Calculated properties

Within rev-vdW-DF2, gaseous In2(C8H15N2)2(Me)4 (C8H15N2 has SMILES CC(C)(C)N=C1CCC[N-]1) (from the crystal with space group P21/c, 4 formula units per primitive cell, hypothetical packing copied from the Al analogue) is found to have a dipole moment of 2.69 D, a mean In-N bond length of 2.241 Å and a mean In-C bond length of 2.186 Å.